DFT results

We ran HSE12s on CsCuBr2 (space group P4/nmm) and found that its electron effective mass is 0.28 m₀.
When AlGaNSb (space group Cm) (Cm configuration, 58% heteroatomic pairs) is calculated with hybrid DFT (HSE06) (remark: doubtful: it includes the strain energy of another functional's geometry), the energy relative to the ordered Pmc21 structure is 23.26 meV atom⁻¹.